Calculated properties

Crystal, Space group, Theory, net magnetic moment μ [μB per atom]
V2Mn2O3F9, P1, PBE+U, 0.56